Formula  Space group  System  Functional  Remark  Result
CaMgO₆Ti₂  Pmn2₁  -  HSE06  -  calculated band gap 4.12 eV
AgIn₂Sc₃  P4/mmm  -  PET-MAD-S 1.6 (machine-learned potential)  -  min. optical phonon freq. at Γ (imag. as negative) 67.06 1/cm
La₂MgZn  P4/mmm  (110) surface plane, 10.7 Å film  mBEEF  -  work function Φ 2.91 eV
La3AgSnS7  P63  Br substituting for S (site 3 of 3), 1 in 28  SevenNet-0 (machine-learned potential)  -  substitution energy -0.37 eV
HfNi₅Sc₄  P4/mmm  V_Hf⁰ center, 40-atom cell  N12  -  density of electronic states g(E) within roughly 0.4 eV on either side of the Fermi level 0.746 states/eV per atom
S₄Sb₆Se₂Te₃  -  S_Se⁰ center (3-fold site) in a sheet, 30-atom cell  PBEsol  doubtful  valence band maximum below the vacuum level 5.03 eV
CaInMg  P4/nmm  (100) surface plane, 8.9 Å film  r2SCAN  -  work function Φ 3.24 eV
N₆OP₄  Pnnm  Ge_P center (next to 4 N), 1 in 16  MACE-MPA-0 (machine-learned potential)  -  substitution energy 2.07 eV